Computed values

[r2SCAN] Li4Mg2HgGa [P-4m2]: Hg quadrupolar coupling magnitude = 44.2 MHz, maximum mercury nuclear quadrupole resonance (NQR) frequency = 22.1 MHz
[r2SCAN] HfZrAgAu [P4mm]: Au quadrupolar coupling magnitude = 251 MHz, maximum gold nuclear quadrupole resonance (NQR) frequency = 126 MHz
[r2SCAN] CuAuO2 [P63/mmc]: Au quadrupolar coupling magnitude = 313 MHz, maximum gold nuclear quadrupole resonance (NQR) frequency = 156 MHz
[r2SCAN+U] HgNiCoF6 [P-31c]: Ni quadrupolar coupling magnitude = 0.750 MHz, maximum nickel nuclear quadrupole resonance (NQR) frequency = 0.375 MHz